crystal & symmetry & functional & result \\
\hline
tetragonal NaRuBr6 & No. 84 & r²SCAN+rVV10 & electron effective mass for density of states calculations 4.9 m0; Nc at room temperature 2.7e+20 cm^-3; separation between the lowest conduction band and the next one of the same spin 0.00 eV; mh* 5.2 m0; mh* (DOS) 4.6 m0; hole effective density of states (Nv) at room temperature 2.5e+20 cm^-3 \\
tetragonal NbF4 & No. 139 & r²SCAN+rVV10 & EFG Vzz (Nb) -6.08 ×10²¹ V/m²; niobium electric field gradient (EFG) asymmetry parameter 0.00; Nb quadrupolar coupling magnitude 47.1 MHz; maximum niobium nuclear quadrupole resonance (NQR) frequency 7.85 MHz \\